Simulation summary

wurtzite AlN [P63mc], Li on Al's site next to Si on Al's site, charge 0, spin 1/2, about C1 symmetry, nucleus: N with 4 Al at 1.89 to 1.90 Å, 2.88 Å from the atom with the most spin; HSE; isotropic ¹⁴N hyperfine coupling a 3.72 MHz; axial ¹⁴N hyperfine coupling b (A∥ = a + 2b) 2.47 MHz; quadrupole coupling eQVzz/h of ¹⁴N 0.27 MHz; field-gradient asymmetry η 0.60; net spin on the atom (in its Voronoi cell) 0.042 electrons; net s spin on the atom (in its PAW sphere) 0.002 electrons